DFT results

We ran r²SCAN on missing O atom with 2 H atoms added, near the boundary of monoclinic HfO2(001) on amorphous SiO2 (0.2 Å from interface 1 in m-HfO2) (remark: one site in one model; a metastable level in HSE06; the same calculation in HSE06 missed its lab check) and found that its (0/-1) charge transition level above the VBM of monoclinic HfO2 is 4.45 eV and its (-1/-2) charge transition level above the VBM of monoclinic HfO2 is 4.12 eV.